{"compound": "FrAsH", "space_group": "C2/m", "method": "r²SCAN+rVV10", "V/N [Å³ per atom]": 29.1}